First-principles data

[PBEsol] Lu-doped monoclinic ZrO2 (P21/c) with Lu on 6.25% of cation sites and charge-compensating vacancies on 1.56% of O sites, lattice-matched to the polar phase's (111) plane under +2% biaxial strain, own minimum-energy orientation, cation disorder from a single Zr30Lu2O63 SQS (remark: not checked against measurements): mean static relative permittivity at constant strain = 21.6, static κ normal to the film at fixed strain, with the long axis about 55° and the 2-fold axis about 55° off the film normal and the normal in the obtuse angle = 21.9, average ion-clamped dielectric constant ε_∞ = 5.39, lowest principal static dielectric constant at constant strain = 18.3, intermediate principal clamped static permittivity ε^S = 22.7, largest eigenvalue of the static dielectric tensor at fixed strain = 23.9
[PBEsol] La:ZrO2 (polar Pca2_1, 12.5% cation substitution, dopants clustered on adjacent sites, compensating vacancies on 3.12% of O sites), no external stress, supercell composition Zr28La4O62 (remark: the polar phase is strongly distorted): mean static relative permittivity at constant strain = 37.2, long-axis (a) static dielectric constant, strain-clamped = 28.8, ε_22^S (static) = 32.1, low-frequency dielectric constant along [001], the polar axis, at constant strain = 50.6
[PBEsol] monoclinic P21/c HfO2 with 6.25% of the cation sites substituted by W and 3.12% left vacant for charge compensation, 0 GPa, Hf29W2O64 quasirandom supercell, single configuration: mean static relative permittivity at constant strain = 19.1, lowest principal static dielectric constant at constant strain = 16.3, intermediate principal clamped static permittivity ε^S = 19.9, largest eigenvalue of the static dielectric tensor at fixed strain = 21.0
[LDA] m-phase Hf0.75Zr0.25O2 with P21/c symmetry, 0 GPa, Hf24Zr8O64 quasirandom supercell, single configuration: mean static relative permittivity at constant strain = 18.0, lowest principal static dielectric constant at constant strain = 14.6, intermediate principal clamped static permittivity ε^S = 18.6, largest eigenvalue of the static dielectric tensor at fixed strain = 20.7
[HSE06] monoclinic (P21/c) HfO2 with Co on 6.25% of the cation sites and compensating vacancies on 3.12% of the O sites, stress-free, one quasi-random Hf30Co2O62 cell: mean static relative permittivity at constant strain = 16.5, lowest principal static dielectric constant at constant strain = 14.3, intermediate principal clamped static permittivity ε^S = 17.3, largest eigenvalue of the static dielectric tensor at fixed strain = 18.0
[LDA] rutile TiO2 with 1 Al for Ti and 1 interstitial H in 8 formula units, lowest arrangement found, (101) film clamped to the lattice of IrO2, space group P1, the ideal rutile cell's axes, single domain at 0 K and fixed strain (remark: the same calculation in r2SCAN+rVV10 missed its lab check; for one orientation of the dopants; undoped rutile TiO2 comes out much too soft): avg. static dielectric constant κ = 108, zero-frequency dielectric constant for E ⊥ film plane = 121, static ε_r (E ∥ a) = 125, static dielectric constant along b = 79.8, static permittivity parallel to the c axis = 118
[LDA] polar orthorhombic (Pca21) HfO2 with N on 1.56% of the anion sites and F on 1.56% of the anion sites, no external stress, supercell composition Hf32O62NF: mean static relative permittivity at constant strain = 20.9, long-axis (a) static dielectric constant, strain-clamped = 18.9, ε_22^S (static) = 22.9, low-frequency dielectric constant along [001], the polar axis, at constant strain = 21.0
[LDA] P21/c-phase HfO2 with 12.5% of the cation sites taken by Ta and 6.25% of the anion sites taken by N, 0 GPa, Hf28Ta4O60N4 quasirandom supercell, single configuration: mean static relative permittivity at constant strain = 18.9, lowest principal static dielectric constant at constant strain = 15.2, intermediate principal clamped static permittivity ε^S = 20.4, largest eigenvalue of the static dielectric tensor at fixed strain = 21.0
[r²SCAN+rVV10 with PBEsol's Born charges and ε∞] TiO2 (anatase, 8 f.u.) with Ti partially replaced by 1 Gd and 1 Ta, minimum-energy configuration among those examined, no residual stress, sp. gr. P1, anatase parent-cell axes (a ≤ b), monodomain at constant strain and 0 K (remark: this method missed its lab check; a very soft mode makes the permittivity uncertain along one axis; the cell is polar, so this may be a frozen ferroelectric's response): avg. static dielectric constant κ = 43.7, static ε_r (E ∥ a) = 50.9, static dielectric constant along b = 56.8, static permittivity parallel to the c axis = 23.5
[r²SCAN+rVV10] Hf0.5Zr0.5O2 (polar orthorhombic Pca2₁) doped with Gd on 12.5% of the cation sublattice and charge-balanced by vacancies on 3.12% of O sites, (111) film, biaxial strain ε = 0%, one quasi-random cation arrangement in a Hf14Zr14Gd4O62 cell (remark: not checked against measurements): mean static relative permittivity at constant strain = 24.3, clamped out-of-plane dielectric constant of the film (static) = 23.9, average ion-clamped dielectric constant ε_∞ = 4.76, long-axis (a) static dielectric constant, strain-clamped = 20.7, ε_22^S (static) = 24.5, low-frequency dielectric constant along [001], the polar axis, at constant strain = 27.6
[LDA] anatase TiO2 with 2 Sn for Ti in 8 formula units, one quasi-random cell, stress-free, space group C2/m, the ideal anatase cell's axes a ≤ b, single domain at 0 K and fixed strain (remark: the same calculation in r2SCAN+rVV10 missed its lab check): avg. static dielectric constant κ = 34.8, static ε_r (E ∥ a) = 47.4, static dielectric constant along b = 37.6, static permittivity parallel to the c axis = 19.2
[LDA] rutile TiO2 codoped with 1 Al_Ti and 1 Sb_Ti per 8 f.u., Imm2 symmetry, lowest in energy of the configurations tested, zero-stress cell, axes as in ideal rutile (a ≤ b), single domain at constant strain and 0 K (remark: the same calculation in r2SCAN+rVV10 missed its lab check; functionals disagree on whether it's polar; undoped rutile TiO2 comes out much too soft): avg. static dielectric constant κ = 101, static ε_r (E ∥ a) = 101, static dielectric constant along b = 101, static permittivity parallel to the c axis = 101
[PBEsol] tetragonal (P42/nmc) phase of HfO2 doped with Sm on 12.5% of cation sites, with 3.12% of the O sites vacant for charge compensation, 0 GPa, Hf28Sm4O62 quasirandom supercell, single configuration (remark: the same calculation in r2SCAN+rVV10 missed its lab check; the tetragonal cell is distorted, and is tetragonal only on average; nearer to cubic than to tetragonal): mean static relative permittivity at constant strain = 33.7, lowest principal static dielectric constant at constant strain = 26.3, intermediate principal clamped static permittivity ε^S = 31.3, largest eigenvalue of the static dielectric tensor at fixed strain = 43.5
[r²SCAN+rVV10] La-Ta co-doped m-HfO2 (P21/c), 12.5 cat% La and 12.5 cat% Ta, 0 GPa, Hf24La4Ta4O64 quasirandom supercell, single configuration: mean static relative permittivity at constant strain = 20.2, lowest principal static dielectric constant at constant strain = 16.1, intermediate principal clamped static permittivity ε^S = 21.3, largest eigenvalue of the static dielectric tensor at fixed strain = 23.4
[PBEsol] HfO2, tetragonal, S.G. P42/nmc, cation sites 12.5% Ga and 12.5% Ta, 0 GPa, Hf24Ga4Ta4O64 quasirandom supercell, single configuration (remark: the same calculation in r2SCAN+rVV10 missed its lab check; the tetragonal cell is distorted, and is tetragonal only on average; the cell is held, and may deform if free; functionals disagree widely): mean static relative permittivity at constant strain = 55.2, lowest principal static dielectric constant at constant strain = 19.0, intermediate principal clamped static permittivity ε^S = 59.7, largest eigenvalue of the static dielectric tensor at fixed strain = 86.8
[PBEsol] tetragonal (P42/nmc) HfO2 with Ba on 3.12% of the cation sites and compensating vacancies on 1.56% of the O sites, clamped to the polar phase's (001) plane at -1% biaxial strain, in its own lowest orientation, one quasi-random Hf31BaO63 cell (remark: the same calculation in r2SCAN+rVV10 missed its lab check; the tetragonal cell is distorted, and is tetragonal only on average): mean static relative permittivity at constant strain = 34.1, static permittivity normal to the film at fixed strain, with its fourfold axis in the film's plane = 33.5, lowest principal static dielectric constant at constant strain = 26.6, intermediate principal clamped static permittivity ε^S = 30.9, largest eigenvalue of the static dielectric tensor at fixed strain = 44.9